Calculated properties

Within r2SCAN meta-GGA, SnHfSe$_{4}$ (P-42c, tetragonal) is found to have a ΔH$_{f}$ of -0.75 eV atom⁻¹. In experiments on PdTe (P63/mmc), the formation enthalpy is -9 kcal/mol (298 K). PdTe (P63mc) was studied in PET-OMAD-S (machine-learned potential) (remark: doubtful: it relaxed to a cell whose proportions differ from the given one's by over 8%), where its ΔH$_{f}$ equals -0.08 eV atom⁻¹. Within N12, Sn$_{3}$STe$_{2}$ (Cm, monoclinic) is found to have a ΔH$_{f}$ of -0.28 eV atom⁻¹. Ca2IrBiO6 (R-3) was studied in DFT-LDA (remark: doubtful: it includes the strain energy of another functional's geometry), where its ΔH$_{f}$ equals -2.16 eV atom⁻¹.